r2SCAN with semicore states gives an O atom (bonded to 3 In at 2.06 to 2.16 Å) in amorphous mixed oxide of indium, gallium and zinc in the atomic proportions 3:1:1 (pristine, quenched model 6) (remark: such values missed their lab check; a learned potential made the glass; the sign means little, as η is near 1) a C_Q (e²qQ/h) of ¹⁷O of 4.10 MHz. HSE06 on r2SCAN geometries predicts that an O atom (bonded to 3 Ga; 2.60 Å from the defect) at interstitial H (charge -1; as a hydroxyl; nearest metals Ga at 2.3 Å, In at 2.6 Å, In at 2.7 Å, Ga at 2.7 Å and Ga at 2.7 Å) in a-InGaO (In:Ga = 1:1) (remark: such values missed their lab check; a learned potential made the glass; metals trap two of the electrons, and in HSE06 such forms are almost never as stable as charge +1; includes a lasting rearrangement of the glass) has a C_Q (e²qQ/h) of ¹⁷O of 3.97 MHz.